Task: estimate the rev-vdW-DF2 result for AlH(CH3)2 adsorbed on Al-terminated Al3Ta(110) precovered with 5.7 I per nm² (1.4 nm² cell) (remark: an adsorbed state may be short-lived).
Answer: smallest bond length between H of the adsorbate and Al of the surface 1.73 Å, length of the longest Al-C bond within the adsorbed species 1.96 Å and Al–H bond distance in the adsorbate 1.73 Å